{"formula": "the transition state of the gas-phase ligand exchange Pt(MeCp)(CH3)3 + BCl3 → Pt(MeCp)(CH3)2Cl + BCl2CH3", "case": "singlet path", "xc": "ωB97X-D3(BJ)", "magnitude of the imaginary frequency [cm-1]": 116, "total Hirshfeld charge on the first reactant's atoms [e]": 0.56}
{"formula": "transition state of the gas-phase reaction HfCp2Cl2 + Si(OH)(NH2)3 → Hf(OSi(NH2)3)Cp2Cl + HCl", "case": "singlet path; second reactant: a molecular model of a silanol on nitride; surface modeled: silicon nitride", "xc": "ωB97X-D3(BJ)", "magnitude of the imaginary frequency [cm-1]": 79, "total Hirshfeld charge on the first reactant's atoms [e]": -0.06}
{"formula": "TS of WCl5(g) + Si(OH)2(OSiH3)2(g) → W(OSi(OH)(OSiH3)2)Cl4(g) + HCl(g)", "case": "doublet path; second reactant: a molecular model of a geminal silanol; surface modeled: silica", "xc": "ωB97X-D3(BJ)", "magnitude of the imaginary frequency [cm-1]": 1007, "total Hirshfeld charge on the first reactant's atoms [e]": 0.00, "net spin population on the first reactant's atoms": 0.99}
{"formula": "gas-phase AlF3 + SiH3 → AlF2 + SiH3F abstraction transition state", "case": "on the doublet potential energy surface", "xc": "ωB97X-D3(BJ)", "magnitude of the imaginary frequency [cm-1]": 146, "Al-Si distance (additional bond between the two reactants) [Å]": 2.64, "Al-Si Mayer bond order (additional bond between the two reactants)": 0.55, "total Hirshfeld charge on the first reactant's atoms [e]": -0.14, "net spin population on the first reactant's atoms": 0.56}
{"formula": "transition state of the gas-phase ligand exchange MoF6 + SiH3N(CH3)2 → Mo(N(CH3)2)F5 + SiH3F", "case": "singlet pathway", "xc": "ωB97X-D3(BJ)", "magnitude of the imaginary frequency [cm-1]": 138, "total Hirshfeld charge on the first reactant's atoms [e]": -0.06}
{"formula": "the transition state of the gas-phase silylation SiH(CH3)3 + Si2H6 → CH3SiH(CH3)SiH3 + SiH3CH3", "case": "singlet path", "xc": "ωB97X-D3(BJ)", "magnitude of the imaginary frequency [cm-1]": 417, "Si-Si distance (additional bond between the two reactants) [Å]": 2.50, "Si-Si Mayer bond order (additional bond between the two reactants)": 0.47, "total Hirshfeld charge on the first reactant's atoms [e]": 0.02}
{"formula": "transition state of the gas-phase reaction CoCp2 + Si(OH)(NH2)3 → Co(OSi(NH2)3)Cp + CpH", "case": "quartet path; second reactant: a molecular model of a silanol on nitride; surface modeled: silicon nitride", "xc": "ωB97X-D3(BJ)", "remark": "another of the model's groups binds in the highest saddle, which may lie too low", "magnitude of the imaginary frequency [cm-1]": 1214, "Co-N distance (additional bond between the two reactants) [Å]": 2.15, "Co-N Mayer bond order (additional bond between the two reactants)": 0.43, "total Hirshfeld charge on the first reactant's atoms [e]": 0.01, "net spin population on the first reactant's atoms": 2.89}
{"formula": "transition state of the gas-phase oxidative addition Rh(Me-amd)(CO) + H2O → RhH(Me-amd)(OH)(CO)", "case": "singlet path; Me-amd: N,N'-dimethylacetamidinate", "xc": "ωB97X-D3(BJ)", "magnitude of the imaginary frequency [cm-1]": 1000, "total Hirshfeld charge on the first reactant's atoms [e]": 0.19}
{"formula": "transition state of the gas-phase protolysis CoCp(CO)2 + HCOOH → Co(HCOO)(CO)2 + CpH", "case": "singlet pathway", "xc": "ωB97X-D3(BJ)", "magnitude of the imaginary frequency [cm-1]": 496, "total Hirshfeld charge on the first reactant's atoms [e]": 0.43}
{"formula": "transition state of the gas-phase abstraction Ir(acac)(CO)2 + OH → Ir(CH3C(O)CHC(CH2)O)(CO)2 + H2O", "case": "doublet path; acac: acetylacetonate", "xc": "ωB97X-D3(BJ)", "magnitude of the imaginary frequency [cm-1]": 1190, "C-O distance (additional bond between the two reactants) [Å]": 2.50, "C-O Mayer bond order (additional bond between the two reactants)": 0.13, "total Hirshfeld charge on the first reactant's atoms [e]": 0.09, "net spin population on the first reactant's atoms": 0.37}
{"formula": "activated complex in the gas-phase protolytic reaction between SiH2I2 and N2H4 that yields SiH2INHNH2 and HI", "case": "singlet pathway", "xc": "ωB97X-D3(BJ)", "magnitude of the imaginary frequency [cm-1]": 47, "total Hirshfeld charge on the first reactant's atoms [e]": -0.29}
{"formula": "the transition state of the gas-phase ligand exchange Ru(C2H5)Cp(CO)2 + AlCl3 → Ru(C2H5)Cl(CO)2 + AlCpCl2", "case": "singlet path, step 1 of 2", "xc": "ωB97X-D3(BJ)", "magnitude of the imaginary frequency [cm-1]": 51, "total Hirshfeld charge on the first reactant's atoms [e]": 0.31}
{"formula": "gas-phase transition state leading from HCl and cyclic OSiH2OSiH2OSiH2OSiH2 to HOSiH2OSiH2OSiH2OSiH2Cl", "case": "singlet path; second reactant: a molecular model of a siloxane ring of four Si; surface modeled: silica", "xc": "ωB97X-D3(BJ)", "magnitude of the imaginary frequency [cm-1]": 174, "total Hirshfeld charge on the first reactant's atoms [e]": -0.17}
{"formula": "the transition state of the gas-phase reaction MoCl5 + HOSiH2OSiH2OH → Mo(OSiH2OSiH2OH)Cl4 + HCl", "case": "doublet path; path: proton relay through the neighboring OH; second reactant: a molecular model of a pair of neighbouring silanols; surface modeled: silica", "xc": "ωB97X-D3(BJ)", "magnitude of the imaginary frequency [cm-1]": 118, "total Hirshfeld charge on the first reactant's atoms [e]": -0.23, "net spin population on the first reactant's atoms": 1.00}
{"formula": "activated complex in the gas-phase protolytic reaction between MoOCl4 and HCOOH that yields MoO(HCOO)Cl3 and HCl", "case": "singlet pathway", "xc": "ωB97X-D3(BJ)", "magnitude of the imaginary frequency [cm-1]": 36, "total Hirshfeld charge on the first reactant's atoms [e]": 0.10}
{"formula": "transition state of the gas-phase reaction HfCp2Cl2 + SiH(NH2)3 → HfHCpCl2 + Si(NH2)3(cyclo[CHCHCHCHCH])", "case": "singlet path; second reactant: a molecular model of a hydride on nitride; surface modeled: silicon nitride", "xc": "ωB97X-D3(BJ)", "magnitude of the imaginary frequency [cm-1]": 157, "Hf-Si distance (additional bond between the two reactants) [Å]": 3.61, "Hf-Si Mayer bond order (additional bond between the two reactants)": 0.15, "total Hirshfeld charge on the first reactant's atoms [e]": 0.09}
{"formula": "transition state of the gas-phase silylation Ir(acac)(CO)2 + SiH2Cl2 → Ir(SiHCl2)(CO)2 + Hacac", "case": "singlet path, step 2 of 2; Hacac: acetylacetone (enol), acac: acetylacetonate", "xc": "ωB97X-D3(BJ)", "magnitude of the imaginary frequency [cm-1]": 201, "Ir-H distance (additional bond between the two reactants) [Å]": 1.54, "Ir-H Mayer bond order (additional bond between the two reactants)": 0.87, "total Hirshfeld charge on the first reactant's atoms [e]": 0.08}
{"formula": "activated complex of the gas-phase reaction in which Si2H6 silylates SiH3N(CH3)2 to yield CH3N(CH3)SiH2SiH3 and SiH4", "case": "singlet pathway", "xc": "ωB97X-D3(BJ)", "magnitude of the imaginary frequency [cm-1]": 310, "Si-Si distance (additional bond between the two reactants) [Å]": 2.54, "Si-Si Mayer bond order (additional bond between the two reactants)": 0.45, "total Hirshfeld charge on the first reactant's atoms [e]": 0.02}
{"formula": "transition state of the gas-phase oxidative addition Ru(C2H5)Cp(CO) + SiH4 → RuH(C2H5)(SiH3)Cp(CO)", "case": "singlet pathway", "xc": "ωB97X-D3(BJ)", "magnitude of the imaginary frequency [cm-1]": 100, "total Hirshfeld charge on the first reactant's atoms [e]": 0.04}
{"formula": "transition state of the gas-phase abstraction Ru(PhEt)(chd) + H → Ru(cyclo[C(CHCH3)CHCHCHCHCH])(chd) + H2", "case": "doublet path; PhEt: ethylbenzene, chd: 1,3-cyclohexadiene", "xc": "ωB97X-D3(BJ)", "magnitude of the imaginary frequency [cm-1]": 1394, "total Hirshfeld charge on the first reactant's atoms [e]": 0.02, "net spin population on the first reactant's atoms": 0.55}
{"formula": "transition state of the gas-phase reaction HfCp2Cl2 + Si(O)(OSiH3)2 → Hf(OSi(OSiH3)2(cyclo[CHCHCHCHCH]))CpCl2", "case": "singlet path; second reactant: a molecular model of a silanone, which is an Si=O; surface modeled: silica", "xc": "ωB97X-D3(BJ)", "magnitude of the imaginary frequency [cm-1]": 85, "total Hirshfeld charge on the first reactant's atoms [e]": 0.45}
{"formula": "activated complex of the gas-phase reaction in which SiH2Cl2 silylates SnCl4 to yield Sn(SiHCl2)Cl3 and HCl", "case": "singlet pathway", "xc": "ωB97X-D3(BJ)", "magnitude of the imaginary frequency [cm-1]": 1314, "Sn-H distance (additional bond between the two reactants) [Å]": 1.99, "Sn-H Mayer bond order (additional bond between the two reactants)": 0.20, "total Hirshfeld charge on the first reactant's atoms [e]": -0.11}
{"formula": "transition state of the gas-phase abstraction Ru(EtCp)(dmpd) + H → Ru(cyclo[C(CHCH3)CHCHCHCH])(dmpd) + H2", "case": "doublet path; dmpd: 2,4-dimethylpentadienyl", "xc": "ωB97X-D3(BJ)", "magnitude of the imaginary frequency [cm-1]": 1326, "total Hirshfeld charge on the first reactant's atoms [e]": 0.02, "net spin population on the first reactant's atoms": 0.55}
{"formula": "the transition state of the gas-phase protolysis ZrF4 + HI → ZrF3I + HF", "case": "singlet path", "xc": "ωB97X-D3(BJ)", "magnitude of the imaginary frequency [cm-1]": 636, "total Hirshfeld charge on the first reactant's atoms [e]": -0.08}
{"formula": "activated complex of the gas-phase reaction in which Si2H6 silylates WO2Cl2 to yield WO2(SiH3)Cl and SiH3Cl", "case": "singlet pathway", "xc": "ωB97X-D3(BJ)", "magnitude of the imaginary frequency [cm-1]": 269, "total Hirshfeld charge on the first reactant's atoms [e]": -0.29}
{"formula": "saddle point of the gas-phase WF6 + C6H5OH → W(OC6H5)F5 + HF reaction", "case": "singlet path; second reactant: a molecular model of a phenolic hydroxyl; surface modeled: an oxidised carbon mask, or a resist", "xc": "ωB97X-D3(BJ)", "magnitude of the imaginary frequency [cm-1]": 331, "total Hirshfeld charge on the first reactant's atoms [e]": -0.09}
{"formula": "the transition state of the gas-phase reaction CH3CH2OH + Si(OH)(OSiH3)3 → H2O + Si(OSiH3)3(OCH2CH3)", "case": "singlet path; second reactant: a molecular model of a lone silanol; surface modeled: silica", "xc": "ωB97X-D3(BJ)", "magnitude of the imaginary frequency [cm-1]": 938, "total Hirshfeld charge on the first reactant's atoms [e]": 0.21}
{"formula": "the transition state of the gas-phase ligand exchange WOF4 + AlH3 → WH(O)F3 + AlH2F", "case": "singlet path, step 2 of 2", "xc": "ωB97X-D3(BJ)", "magnitude of the imaginary frequency [cm-1]": 94, "total Hirshfeld charge on the first reactant's atoms [e]": -0.26}
{"formula": "transition state of the gas-phase oxidative addition Ru(dmbd)(CO)2 + H2O → RuH(dmbd)(OH)(CO)2", "case": "singlet path; dmbd: 2,3-dimethylbutadiene", "xc": "ωB97X-D3(BJ)", "magnitude of the imaginary frequency [cm-1]": 1076, "total Hirshfeld charge on the first reactant's atoms [e]": 0.22}
{"formula": "gas-phase oxidative-addition TS for W(CO)5 + H2O → WH(OH)(CO)5", "case": "singlet pathway", "xc": "ωB97X-D3(BJ)", "magnitude of the imaginary frequency [cm-1]": 1200, "C-H distance (additional bond between the two reactants) [Å]": 1.78, "C-H Mayer bond order (additional bond between the two reactants)": 0.17, "total Hirshfeld charge on the first reactant's atoms [e]": 0.14}
{"formula": "the transition state of the gas-phase abstraction TiCl4 + H → TiCl3 + HCl", "case": "doublet path", "xc": "ωB97X-D3(BJ)", "magnitude of the imaginary frequency [cm-1]": 1604, "Ti-H distance (additional bond between the two reactants) [Å]": 3.32, "Ti-H Mayer bond order (additional bond between the two reactants)": 0.14, "total Hirshfeld charge on the first reactant's atoms [e]": -0.03, "net spin population on the first reactant's atoms": 0.39}
{"formula": "transition state of the gas-phase abstraction Ni(tmeda)Cl2 + CH3 → Ni(CH3N(CH3)CH2CHN(CH3)CH3)Cl2 + CH4", "case": "doublet path; tmeda: tetramethylethylenediamine", "xc": "ωB97X-D3(BJ)", "remark": "spin-contaminated", "magnitude of the imaginary frequency [cm-1]": 1779, "total Hirshfeld charge on the first reactant's atoms [e]": 0.01, "net spin population on the first reactant's atoms": 1.52}